Calculated properties

- acetic acid adsorbed on bare rutile SnO2(110), coverage 0.78 per nm², reacted: split into C2H3O2 (on Sn) and H (on O), 1 O-H bond opened: RPBE-D3//r²SCAN+rVV10 (remark: depends on the slab's thickness; other products may be lower) energy change on reactive adsorption of the gas-phase molecule (negative if exothermic) -2.34 eV
- ZnMe2 adsorbed on Si0.5Ge0.5(100)-(2×1), with one H on each dimer atom, coverage 0.82 per nm², reacted: split into ZnCH3 (on Ge) and CH3 (on Si), 1 Zn-C bond opened: HSE06-D3//r²SCAN+rVV10 (remark: not checked against measurements; one random arrangement of the alloy; other products may be lower) energy change on reactive adsorption of the gas-phase molecule (negative if exothermic) -0.88 eV
- MoOCl4 adsorbed on dehydrated a-SiO2 with strained, exposed Si sites and a free OH density of 1.4 nm⁻², coverage 0.69 per nm², reacted: its Mo on 1 O, its O on 1 Si, inserted into a surface bond, and in the surface 1 Si-O bond opened: r²SCAN+rVV10 (remark: this method missed its lab check; one small patch, and a learned potential made the glass; the surface is metastable, as it has a lower form; other products may be lower) energy change on reactive adsorption of the gas-phase molecule (negative if exothermic) -1.60 eV
- HCl adsorption complex on clean Rh(111), coverage 1.01 per nm², reacted: split into Cl (on Rh) and H (on Rh), 1 Cl-H bond opened: RPBE (remark: the same calculation in r2SCAN+rVV10 missed its lab check; other products may be lower) energy change on reactive adsorption of the gas-phase molecule (negative if exothermic) -1.19 eV
- acetic acid adsorbed on hydroxylated monoclinic ZrO2(-111), with 4.5 bridging OH per nm², coverage 0.75 per nm², reacted: split into C2H3O2 (on Zr) and H (on O), 1 O-H bond opened: r²SCAN+rVV10 (remark: not checked against measurements; other products may be lower) energy change on reactive adsorption of the gas-phase molecule (negative if exothermic) -1.77 eV
- NF3 adsorption complex on clean Ti(0001), coverage 0.84 per nm², reacted: split into N (on Ti) and 3 × F (on Ti), 3 F-N bonds opened: rev-vdW-DF2 (remark: the same calculation in r2SCAN+rVV10 missed its lab check; the program warned about an electronic state; other products may be lower) energy change on reactive adsorption of the gas-phase molecule (negative if exothermic) -18.50 eV
- SiH4 on clean NiSi(010) (Pnma setting, b the shortest axis), coverage 0.89 per nm², reacted: split into SiH3 (on Ni and Si) and H (on Si), 1 Si-H bond opened: RPBE (remark: not checked against measurements; the thin slab distorts; the surface is metastable, as it has a lower form; other products may be lower) energy change on reactive adsorption of the gas-phase molecule (negative if exothermic) -0.82 eV
- Si(OEt)4 adsorbed on Si(100)-(2×1), with one F on each dimer atom, coverage 0.85 per nm², reacted: split into SiC6H15O3F (with F from the surface, unbound) and C2H5O (on Si), 1 Si-O bond opened: HSE06-D3//r²SCAN+rVV10 (remark: not checked against measurements; other products may be lower) energy change on reactive adsorption of the gas-phase molecule (negative if exothermic) -1.03 eV
- AlMe2Cl adsorbed on W(110), with half a layer of O in threefold hollows (2×1), coverage 0.88 per nm², reacted: split into AlCH3Cl (on O) and CH3 (on W), 1 Al-C bond opened: r²SCAN+rVV10 (remark: not checked against measurements; counts from the monomer, though the vapour can be largely dimers; other products may be lower) energy change on reactive adsorption of the gas-phase molecule (negative if exothermic) -2.40 eV
- β-phase Si3N4(0001) with 6.0 NH2 and 6.0 NH per square nanometre and F2 adsorbed on it, coverage 0.67 per nm², reacted: split into NH2F (with NH2 from the surface, unbound) and F (on Si), 1 F-F bond opened: RPBE-D3//r²SCAN+rVV10 (remark: not checked against measurements) energy change on reactive adsorption of the gas-phase molecule (negative if exothermic) -3.87 eV
- HCl adsorbed on hydroxylated hexagonal La2O3(0001) with 10.0 OH per nm², coverage 0.83 per nm², reacted: split into Cl (on La) and H (on O), 1 Cl-H bond opened: rev-vdW-DF2//r²SCAN+rVV10 (remark: not checked against measurements; one of several forms of this termination; the surface is metastable, as it has a lower form; other products may be lower) energy change on reactive adsorption of the gas-phase molecule (negative if exothermic) -2.03 eV
- SiH(NMe2)3 adsorbed on Ru(0001), with a quarter layer of O in hcp hollows (2×2), coverage 0.99 per nm², reacted: split into SiC6H18N3 (on O) and H (on Ru), 1 Si-H bond opened: rev-vdW-DF2 (remark: not checked against measurements; other products may be lower) energy change on reactive adsorption of the gas-phase molecule (negative if exothermic) -2.61 eV
- BuPO3H2 adsorbed on hydroxylated monoclinic HfO2(-111), with 2.3 terminal OH and 2.3 bridging OH per nm², coverage 0.76 per nm², reacted: split into C4H10PO3 (on Hf) and H (on O), 1 O-H bond opened: HSE06-D3//r²SCAN+rVV10 (remark: not checked against measurements; other products may be lower) energy change on reactive adsorption of the gas-phase molecule (negative if exothermic) -3.65 eV
- CF2 on C-type (bixbyite) In2O3(111) after fluorination to 3.4 bridging F per square nanometre, coverage 0.56 per nm², reacted: split into CF (on O) and F (on In), 1 C-F bond opened: r²SCAN+rVV10 (remark: not checked against measurements; electrons probably enter the slab's conduction band, so it's sensitive to the cell and method; other products may be lower) energy change on reactive adsorption of the gas-phase molecule (negative if exothermic) -2.80 eV
- XeF2 adsorbed on bare α-Al2O3(0001), coverage 0.73 per nm², reacted: split into Xe (on Al) and 2 × F (on Al), 2 Xe-F bonds opened: RPBE-D3//r²SCAN+rVV10 (remark: not checked against measurements; other products may be lower) energy change on reactive adsorption of the gas-phase molecule (negative if exothermic) -4.11 eV
- H2O adsorbed on bare TiN(111), ending in Ti, coverage 1.08 per nm², reacted: split into OH (on Ti) and H (on Ti), 1 O-H bond opened: RPBE (remark: the same calculation in r2SCAN+rVV10 missed its lab check; the slab's magnetism is unchecked; other products may be lower) energy change on reactive adsorption of the gas-phase molecule (negative if exothermic) -3.26 eV